Calculated properties

A neutral Cd-on-Zn antisite (site 2 of 2) in MgCdZn4O6 (P3) (36-atom cell) was studied in GW (G0W0@r²SCAN), where its calculated maximum bandgap in the neighbourhood of the Fermi energy equals 1.857 eV and its calculated energy of the lowest unoccupied state relative to the highest occupied state equals 1.857 eV.